Simulation summary

Compound & Symmetry & Case & Method & Surface energy per unit area [J/m²] \\
\hline
BaCaSi(100) & Pnma, No. 62 & - & r2SCAN meta-GGA & 0.6 \\
Mn4Pd(121) & I4/m, No. 87 & - & r2SCAN meta-GGA & 1.7 \\
Co3NiAlSi3(101) & P1, No. 1 & no spin & r2SCAN meta-GGA & 2.1 \\
PaSc3Ir4Sb4(210) & P-43m, No. 215 & - & r2SCAN meta-GGA & 1.4 \\